First-principles data

Y8Sn5Bi [I-4] was studied in r2SCAN meta-GGA, where its V_zz at the Bi nucleus equals 21.4 ×10²¹ V/m², its asymmetry parameter of the electric field gradient at Bi equals 0.00, its abs(C_Q) for Bi equals 219 MHz and its highest NQR transition frequency for Bi equals 36.5 MHz.
Ba₄Hg₃In [No. 139] was studied in r2SCAN meta-GGA, where its V_zz at the Ba nucleus equals -2.54 ×10²¹ V/m², its asymmetry parameter of the electric field gradient at Ba equals 0.61, its abs(C_Q) for Ba equals 14.5 MHz and its highest NQR transition frequency for Ba equals 7.68 MHz.
AsBeCaF [No. 129] was studied in r2SCAN meta-GGA, where its V_zz at the F nucleus equals 1.42 ×10²¹ V/m² and its asymmetry parameter of the electric field gradient at F equals 0.00.
PdRh₂Si₂ [No. 127] was studied in r2SCAN meta-GGA, where its V_zz at the Si nucleus equals -2.65 ×10²¹ V/m² and its asymmetry parameter of the electric field gradient at Si equals 0.88.
SeTi₃ [No. 82] was studied in r2SCAN meta-GGA, where its V_zz at the Se nucleus equals 3.66 ×10²¹ V/m² and its asymmetry parameter of the electric field gradient at Se equals 0.56.
Within r2SCAN meta-GGA, Y2MgNi2 [P4/mbm] is found to have a V_zz at the Ni nucleus of 3.37 ×10²¹ V/m², an asymmetry parameter of the electric field gradient at Ni of 0.14, an abs(C_Q) for Ni of 13.2 MHz and a highest NQR transition frequency for Ni of 6.63 MHz.
YMgAlS4 [Imma] was studied in r2SCAN meta-GGA, where its V_zz at the Al nucleus equals -0.74 ×10²¹ V/m², its asymmetry parameter of the electric field gradient at Al equals 0.74, its abs(C_Q) for Al equals 2.61 MHz and its highest NQR transition frequency for Al equals 0.722 MHz.
Within r2SCAN meta-GGA, Pd₁₁SiSr [No. 12] is found to have a V_zz at the Sr nucleus of -0.78 ×10²¹ V/m², an asymmetry parameter of the electric field gradient at Sr of 0.93, an abs(C_Q) for Sr of 5.78 MHz, a highest NQR transition frequency for Sr of 0.892 MHz, a V_zz at the Si nucleus of -4.98 ×10²¹ V/m² and an asymmetry parameter of the electric field gradient at Si of 0.87.